Calculated properties

[RPBE ΔSCF on r²SCAN+rVV10 geometries] bare (111)-oriented rhodium surface, surface Rh atom (bonded to 9 Rh, and to Cl and Al of the adsorbate; 0.1 Å above the adsorbate-free surface's top heavy atom) beside intact adsorbed AlMe2Cl, adsorbate coverage of 1.01 per nm² (remark: its lab check passed, but had no case like this; partly dissociated, with a bond stretched by over 18%; at best metastable, as a reacted form is lower): Rh 3d5/2 core-level binding energy (CLBE, Fermi-level reference, aligned to one measured peak) = 306.99 eV, XPS chemical shift of Rh 3d5/2 from the substrate component = -0.23 eV